Simulation summary

* amorphous SiO2 with 4.1 OH per nm², Mo(C6H6)2 adsorbed on a full inhibitor layer of bis(dimethylamino)dimethylsilane (bound by SiMe2(NMe2)2 + H* → SiC4H12N* + C2H7N; 2.1 per nm²), 1.45 nm² cell: HSE06-D3(BJ)//r2SCAN+rVV10 (remark: not checked against measurements; a structure isn't fully relaxed; one patch of a glass that a learned potential made; the slab has a lower form) molecular adsorption energy, E(surface + molecule) − E(surface) − E(molecule) -0.79 eV
* bare Ru(0001), H2O adsorbed on a full inhibitor layer of aniline (bound by aniline → C6H6N* + ½ H2; 1.9 per nm²), 1.57 nm² cell: rev-vdW-DF2//r2SCAN+rVV10 (remark: r2SCAN+rVV10 missed its lab check on layers' densities and losses) molecular adsorption energy, E(surface + molecule) − E(surface) − E(molecule) -0.82 eV
* bare W(110), ZrCl4 adsorbed on a full inhibitor layer of butanethiol (bound by BuSH → C4H9* + S* + ½ H2; 2.7 per nm²), less one molecule per cell,, 1.48 nm² cell: r2SCAN+rVV10 (remark: not checked against measurements) molecular adsorption energy, E(surface + molecule) − E(surface) − E(molecule) -2.57 eV
* clean platinum (111) surface, tetrakis(dimethylamido)hafnium adsorbed on a full inhibitor layer of ethanol (bound by EtOH → C2H5O* + ½ H2; 4.2 per nm²), simulation cell cross-section 1.67 nm²: r2SCAN+rVV10 (remark: not checked against measurements; the reference layer relaxed to a lower form) molecular adsorption energy, E(surface + molecule) − E(surface) − E(molecule) -0.64 eV
* bare Cu(111), HfCl4 adsorbed on a full inhibitor layer of benzenethiol (bound by PhSH → C6H5S* + ½ H2; 5.4 per nm²), 1.48 nm² cell: optB88-vdW//r2SCAN+rVV10 (remark: not checked against measurements) molecular adsorption energy, E(surface + molecule) − E(surface) − E(molecule) -0.49 eV
* clean molybdenum (110) surface, bis(tert-butylimido)bis(dimethylamido)molybdenum adsorbed on a full inhibitor layer of butylphosphonic acid (bound by BuPO3H2 → PC4H10O3* + ½ H2; 5.9 per nm²), less one molecule per cell,, simulation cell cross-section 1.54 nm²: optB88-vdW//r2SCAN+rVV10 (remark: not checked against measurements; the reference layer relaxed to a lower form) molecular adsorption energy, E(surface + molecule) − E(surface) − E(molecule) -0.92 eV
* amorphous Si$_3$N$_4$ with surface densities of 4.3 NH$_2$ and 4.3 NH per nm², H2 adsorbed on a full inhibitor layer of benzotriazole (bound by benzotriazole + NH2* → C6H4N3* + NH3; 3.4 per nm²), simulation cell cross-section 1.16 nm²: rev-vdW-DF2//r2SCAN+rVV10 (remark: r2SCAN+rVV10 missed its lab check on layers' densities and losses; one patch of a glass that a learned potential made; the slab has a lower form) molecular adsorption energy, E(surface + molecule) − E(surface) − E(molecule) -0.14 eV
* bare TiN(100) slab, trimethylaluminium adsorbed, simulation cell cross-section 1.16 nm²: optB88-vdW//r2SCAN+rVV10 (remark: not checked against measurements) molecular adsorption energy, E(surface + molecule) − E(surface) − E(molecule) -1.90 eV
* amorphous MoO3 with 4.1 OH per nm² (a model of molybdenum's native oxide), butanal adsorbed, 1.46 nm² cell: optB88-vdW//r2SCAN+rVV10 (remark: not checked against measurements; one patch of a glass that a learned potential made) molecular adsorption energy, E(surface + molecule) − E(surface) − E(molecule) -1.16 eV
* a-Al$_2$O$_3$ slab with 7.2 surface OH per nm², MoO2Cl2 adsorbed on a full inhibitor layer of (diethylamino)trimethylsilane (bound by SiMe3(NEt2) + H* → SiC3H9* + C4H11N; 2.7 per nm²), less one molecule per cell,, simulation cell cross-section 1.11 nm²: ωB97M-V//r2SCAN+rVV10 (remark: not checked against measurements; one patch of a glass that a learned potential made; the slab has a lower form) molecular adsorption energy, E(surface + molecule) − E(surface) − E(molecule) -1.26 eV
* Cu$_2$O(100) slab with 5.6 bridge-bonded OH per nm² (native Cu oxide model), H2O adsorbed on a full inhibitor layer of acetic acid (bound by AcOH + OH* → C2H3O2* + H2O; 5.6 per nm²), simulation cell cross-section 1.43 nm²: rev-vdW-DF2//r2SCAN+rVV10 (remark: r2SCAN+rVV10 missed its lab check on layers' densities and losses; the reference surface relaxed to a lower form) molecular adsorption energy, E(surface + molecule) − E(surface) − E(molecule) -0.32 eV
* model of the native oxide film on cobalt, wurtzite CoO(0001) with bridging OH at a surface density of 5.7 nm⁻², tricarbonyl(trimethylenemethane)ruthenium adsorbed, simulation cell cross-section 1.40 nm²: optB88-vdW//r2SCAN+rVV10 (remark: not checked against measurements; this method nearly closes the oxide's gap) molecular adsorption energy, E(surface + molecule) − E(surface) − E(molecule) -0.66 eV
* amorphous TiO2 with 4.1 OH per nm², tetrakis(dimethylamido)hafnium adsorbed on a full inhibitor layer of ethanol (bound by EtOH + OH* → C2H5O* + H2O; 4.1 per nm²), 1.46 nm² cell: HSE06-D3(BJ)//r2SCAN+rVV10 (remark: not checked against measurements; one patch of a glass that a learned potential made) molecular adsorption energy, E(surface + molecule) − E(surface) − E(molecule) -1.67 eV
* clean cobalt (0001) surface, HfCl4 adsorbed on a full inhibitor layer of acetic acid (bound by AcOH → C2H3O2* + ½ H2; 6.8 per nm²), less one molecule per cell,, simulation cell cross-section 1.47 nm²: rev-vdW-DF2//r2SCAN+rVV10 (remark: not checked against measurements; the inhibitors move aside, over an unknown barrier) molecular adsorption energy, E(surface + molecule) − E(surface) − E(molecule) -2.18 eV
* amorphous WO3 with 4.1 OH per nm² (a model of tungsten's native oxide), MoCl5 adsorbed on a full inhibitor layer of bis(dimethylamino)dimethylsilane (bound by SiMe2(NMe2)2 + 2 H* → SiC4H13N* + C2H7N; 2.0 per nm²), less one molecule per cell,, 1.46 nm² cell: HSE06-D3(BJ)//r2SCAN+rVV10 (remark: not checked against measurements; one patch of a glass that a learned potential made) molecular adsorption energy, E(surface + molecule) − E(surface) − E(molecule) -1.86 eV
* amorphous HfO2 with 6.7 OH per nm², phenylphosphonic acid adsorbed, 1.19 nm² cell: rev-vdW-DF2//r2SCAN+rVV10 (remark: not checked against measurements; one patch of a glass that a learned potential made) molecular adsorption energy, E(surface + molecule) − E(surface) − E(molecule) -1.86 eV
* a-Ta$_2$O$_5$ slab with 4.7 surface OH per nm², MoOF4 adsorbed, simulation cell cross-section 1.27 nm²: rev-vdW-DF2//r2SCAN+rVV10 (remark: not checked against measurements; includes a surface proton's move; one patch of a glass that a learned potential made; the slab has a lower form) molecular adsorption energy, E(surface + molecule) − E(surface) − E(molecule) -1.54 eV
* hydroxylated hexagonal La2O3(0001), with 10.0 OH per nm², (dimethylamino)trimethylsilane adsorbed, 1.20 nm² cell: HSE06-D3(BJ)//r2SCAN+rVV10 (remark: not checked against measurements; the slab has a lower form; the surface has many forms, and lower ones may exist) molecular adsorption energy, E(surface + molecule) − E(surface) − E(molecule) -0.97 eV
* clean C54-TiSi$_2$(001), HfCl4 adsorbed on a full inhibitor layer of acetic acid (bound by AcOH → C2H3O2* + H*; 3.2 per nm²), less one molecule per cell,, simulation cell cross-section 1.57 nm²: r2SCAN+rVV10 (remark: not checked against measurements; the slab has a lower form) molecular adsorption energy, E(surface + molecule) − E(surface) − E(molecule) -2.48 eV
* amorphous Si$_2$N$_2$O (1.7 NH$_2$/nm², 3.4 OH/nm², 3.4 NH/nm²), bis(ethylcyclopentadienyl)ruthenium adsorbed, simulation cell cross-section 1.18 nm²: optB88-vdW//r2SCAN+rVV10 (remark: not checked against measurements; one patch of a glass that a learned potential made; the slab has a lower form) molecular adsorption energy, E(surface + molecule) − E(surface) − E(molecule) -1.14 eV